DFT results

With r²SCAN, we obtain for FeSi-type RuSi (space group P213) (elements: metals) a formation energy of the most stable exchange antisite pair of 2.69 eV.
With r²SCAN, we obtain for Sc5Si3 (space group No. 193) (elements: metals) (remark: another defect is cheaper) a formation energy of the most stable exchange antisite pair of 4.72 eV.
With r²SCAN, we obtain for SmMnSi2 (space group Cmcm) a formation energy of the most stable exchange antisite pair of 1.60 eV.
Calculations on HfInCuS3 (space group No. 63) (elements: metals) with r²SCAN yield a formation energy of the most stable exchange antisite pair of 1.89 eV.
Calculations on Rh2BaSb2 (space group No. 62) with r2SCAN+rVV10 (remark: another defect is cheaper) yield a formation energy of the most stable exchange antisite pair of 3.92 eV.
With r²SCAN, we obtain for Mg5BaGe3 (space group No. 62) (elements: metals) a formation energy of the most stable exchange antisite pair of 2.17 eV.
With r²SCAN, we obtain for Ni8Fe7Ge8 (space group No. 216) (elements: metals) a formation energy of the most stable exchange antisite pair of 1.20 eV.
With r²SCAN, we obtain for ScAsS (space group No. 129) a formation energy of the most stable exchange antisite pair of 3.81 eV.
With r2SCAN+rVV10, we obtain for ScSbS3 (space group No. 11) a formation energy of the most stable exchange antisite pair of 0.32 eV.
Calculations on half-Heusler RhMnSb (elements: metals) with r²SCAN yield a formation energy of the most stable exchange antisite pair of 1.22 eV.
Calculations on PdDySb (space group No. 186) with r²SCAN (remark: another defect is cheaper) yield a formation energy of the most stable exchange antisite pair of 3.68 eV.
With r²SCAN, we obtain for Fe3GaB (space group R-3m) (elements: metals) (remark: another defect is cheaper) a formation energy of the most stable exchange antisite pair of 1.95 eV.